First-principles data

amorphous Al2O3 with 7.2 OH per nm², reaction [C2H5O]* + MoO2Cl2 → Cl* + [C2H5O]MoO2Cl at a full inhibitor layer of ethanol (bound by EtOH + OH* → C2H5O* + H2O; 5.4 per nm²), less one molecule per cell,, 1.11 nm² cell
functional: rev-vdW-DF2//r2SCAN+rVV10
remark: not checked against measurements; one patch of a glass that a learned potential made; the slab has a lower form
E$_{TS}$ − E(separated reactants): -0.43 eV
ΔE‡ (from the adsorbed state): 0.39 eV
reaction energy from the separated reactants to the adsorbed products: -0.75 eV
reaction energy from the separated reactants to the separated products: -0.35 eV

bare TiN(100) surface, reaction InCp → In* + C5H5* (InCp = (cyclopentadienyl)indium), 1.16 nm² cell
functional: optB88-vdW//r2SCAN+rVV10
remark: r2SCAN+rVV10 missed its lab check on barriers; a lower path may exist
E$_{TS}$ − E(separated reactants): -0.38 eV

a-SiO$_2$ slab with 4.1 surface OH per nm², reaction [C2H2O2]H* + RuO4 → [C2H2O2]ORuO2(OH)* at a full inhibitor layer of acetic acid (bound by AcOH + OH* → C2H3O2* + H2O; 3.4 per nm²), 1.45 nm² cell
functional: rev-vdW-DF2//r2SCAN+rVV10
remark: not checked against measurements; one patch of a glass that a learned potential made; the slab has a lower form
E$_{TS}$ − E(separated reactants): 0.93 eV
ΔE‡ (from the adsorbed state): 1.37 eV
reaction energy from the separated reactants to the adsorbed products: -0.76 eV

amorphous HfO2 with 6.7 OH per nm², reaction [C2H3O2]* + HfCp2Me2 → Me* + [C2H3O2]Hf(C5H5)2Me* (HfCp2Me2 = bis(cyclopentadienyl)dimethylhafnium) at a full inhibitor layer of acetic acid (bound by AcOH + OH* → C2H3O2* + H2O; 6.7 per nm²), 1.19 nm² cell
functional: r2SCAN+rVV10
remark: not checked against measurements; from a constrained structure, not a true saddle; one patch of a glass that a learned potential made
E$_{TS}$ − E(separated reactants): 1.07 eV
ΔE‡ (from the adsorbed state): 1.89 eV

non-crystalline Si$_3$N$_4$ with 4.3 surface NH$_2$ and 4.3 surface NH per square nanometer, reaction Mo(MeCp)(CO)2(NO) → Mo(MeCp)(CO)(NO)* + CO (Mo(MeCp)(CO)2(NO) = dicarbonyl(methylcyclopentadienyl)(nitrosyl)molybdenum) at a full inhibitor layer of acetylacetone (enol) (bound by Hacac + NH2* → C5H7O2* + NH3; 3.4 per nm²), less one molecule per cell,, 1.16 nm² cell
functional: ωB97M-V//r2SCAN+rVV10
remark: not checked against measurements; an unconfirmed saddle; its edge-sharing tetrahedra may be unusually reactive; one patch of a glass that a learned potential made; the slab has a lower form
E$_{TS}$ − E(separated reactants): 1.29 eV
ΔE‡ (from the adsorbed state): 2.22 eV
ΔE$_{TS}$, inhibited minus uninhibited surface, each at its best site: 1.09 eV

clean (0001) surface of ruthenium, reaction RuO4 → RuO3* + O* at a full inhibitor layer of pyridine (bound by pyridine → pyridine*; 2.5 per nm²), 1.57 nm² cell
functional: optB88-vdW//r2SCAN+rVV10
remark: not checked against measurements; an unconfirmed saddle; its electronic state is in doubt; other bonds change too
E$_{TS}$ − E(separated reactants): -2.80 eV
ΔE$_{TS}$, inhibited minus uninhibited surface, each at its best site: 1.76 eV

model of the native oxide film on cobalt, wurtzite CoO(0001) with bridging OH at a surface density of 5.7 nm⁻², reaction HfCl4 → HfCl3* + Cl* at a full inhibitor layer of acetic acid (bound by AcOH + OH* → C2H3O2* + H2O; 5.7 per nm²), 1.40 nm² cell
functional: rev-vdW-DF2//r2SCAN+rVV10
remark: not checked against measurements; an unconfirmed saddle; this method nearly closes the oxide's gap
E$_{TS}$ − E(separated reactants): 1.18 eV
ΔE‡ (from the adsorbed state): 1.46 eV
ΔE$_{TS}$, inhibited minus uninhibited surface, each at its best site: 3.52 eV

clean (110) surface of tungsten, reaction [S]* + AlMe3 → Me* + [S]AlMe2* (AlMe3 = trimethylaluminium) at a full inhibitor layer of butanethiol (bound by BuSH → C4H9* + S* + ½ H2; 2.7 per nm²), 1.48 nm² cell
functional: optB88-vdW//r2SCAN+rVV10
remark: not checked against measurements
E$_{TS}$ − E(separated reactants): 0.11 eV
ΔE‡ (from the adsorbed state): 1.14 eV
reaction energy from the separated reactants to the adsorbed products: 0.04 eV
reaction energy from the separated reactants to the separated products: 3.71 eV

Si(100)-2×1:H, with a single H on every dimer atom, reaction [C4H10O3P]* + Ru(tmm)(CO)3 → [C4H10O3P]Ru(tmm)(CO)2* + CO (Ru(tmm)(CO)3 = tricarbonyl(trimethylenemethane)ruthenium) at a full inhibitor layer of butylphosphonic acid (bound by BuPO3H2 + H* → PC4H10O3* + H2; 5.1 per nm²), less one molecule per cell,, 1.18 nm² cell
functional: HSE06-D3(BJ)//r2SCAN+rVV10
remark: not checked against measurements; from a constrained structure, not a true saddle
E$_{TS}$ − E(separated reactants): 1.92 eV
ΔE‡ (from the adsorbed state): 2.46 eV

hydrogenated amorphous silicon carbide (SiC:H) with 42% H (modelled as Si40C44H60), reaction Si-Si + HCl → Si-Cl + H-Si of one molecule with one Si-Si bond, at one 2.4 Å bond picked for a low transition state, with the attacked Si bonded to 3 C and 1 Si, and the leaving Si to 3 C and 1 Si at angles of 96°, 101° and 118° to the bond
functional: r2SCAN on r2SCAN+rVV10 geometries
remark: barely checked against measurements; the glass is a bond-switching model; probably about 0.2 eV too low, to judge by coupled cluster on molecules
saddle-point energy (isolated molecule + pristine glass taken as zero): 0.56 eV
barrier height from the molecule's lowest-energy configuration adjacent to the bond: 0.59 eV

clean (110) surface of molybdenum, reaction MoCl5 → MoCl4* + Cl* at a full inhibitor layer of phenol (bound by phenol → C6H5O* + ½ H2; 2.6 per nm²), 1.54 nm² cell
functional: rev-vdW-DF2//r2SCAN+rVV10
remark: not checked against measurements
E$_{TS}$ − E(separated reactants): -0.57 eV
reaction energy from the separated reactants to the adsorbed products: -0.64 eV

bare Cu(111), reaction [C2H5O]* + HfCp(NMe2)3 → NMe2* + [C2H5O]Hf(C5H5)(NMe2)2 (HfCp(NMe2)3 = (cyclopentadienyl)tris(dimethylamido)hafnium) at a full inhibitor layer of ethanol (bound by EtOH → C2H5O* + ½ H2; 4.7 per nm²), less one molecule per cell,, 1.48 nm² cell
functional: rev-vdW-DF2//r2SCAN+rVV10
remark: not checked against measurements; from a constrained structure, not a true saddle
E$_{TS}$ − E(separated reactants): 0.05 eV
ΔE‡ (from the adsorbed state): 0.75 eV